Simulation summary

compound & space group & theory & result \\
\hline
Co$_2$Ir & Fd-3m, No. 227 & BEEF-vdW & C$_{44}$ 93.40 GPa; maximum local spin moment 1.868 μ_B; VRH Poisson's ratio 0.329; polycrystalline P-wave velocity 5.028 km/s; polycrystalline shear wave velocity 2.537 km/s; θ$_D$^el 366.0 K \\
Au$_3$KS$_2$ & R-3m, No. 166 & MACE-MPA-0 (machine-learned potential) & C$_{44}$ 8.68 GPa; VRH Poisson's ratio 0.384; polycrystalline P-wave velocity 2.722 km/s; polycrystalline shear wave velocity 1.180 km/s; θ$_D$^el 140.1 K \\